In₂SbTi₅ (space group I4/mmm), neutral vacant Ti site (next to 4 Sb and 8 Ti), 32-atom cell; r²SCAN; near-Fermi-level density of states (DOS, window half-width ≈ 0.4 eV) 0.915 states/eV per atom
AuGe₃Sr₂ (space group Fmmm), neutral vacant Ge site (site 2 of 2), 24-atom cell; GGA-PBEsol; near-Fermi-level density of states (DOS, window half-width ≈ 0.4 eV) 0.361 states/eV per atom